DFT results

trigonal Cd₄SSeTe₂ in P3m1, No. 156 / r2SCAN+D3(BJ) / calculated band gap: 0.6 eV
orthorhombic MnFeCo₃Pd₃ in Pmmm, No. 47, [100], [001] shear strain component = +3% / optB88-vdW / calculated band gap: 0.0 eV
cubic AuInCr₄Se₈ in F4̄3m, No. 216 / hybrid DFT (HSE06) / calculated band gap: 0.2 eV
VPtSe2Te2 in P2/m, on the lattice of WPtSe2Te2 / PW91 / calculated band gap: 0.0 eV
Sr2TiSnO6 in Pmm2, at 7.5 GPa / HSE06+D3(BJ)-ATM / calculated band gap: 3.7 eV
cubic K₂MoCl₆ in Fm3̄m, No. 225, (111) biaxial strain, ε = +2.25% / DFT-PBEsol / calculated band gap: 0.0 eV
orthorhombic ScTaO₄ in Cmmm, No. 65, biaxially strained by -3% in the (100) plane, cell otherwise fixed / hybrid DFT (HSE06) / calculated band gap: 4.1 eV
orthorhombic Si₂GeO₆ in C222, No. 21 / HSE06@PBE / calculated band gap: 6.7 eV